DFT results

At the PET-OMAD-S (machine-learned potential) level, MgTl3 in P63/mmc shows a volume of 26.5 Å³/atom.

According to PBEsol, TiMg2SiO6 in R3 (+1.2% strain applied along the [11-20] axis) has a volume of 9.3 Å³/atom.

According to r2SCAN, Mn2SeSO8 in Amm2 (under biaxial strain of -1% in the (001) plane) has a volume of 12.4 Å³/atom.

According to PET-OMAD-S (machine-learned potential), Ge5SSe2Te2 in Cm (under biaxial strain of -3% in the (001) plane) has a volume of 22.6 Å³/atom.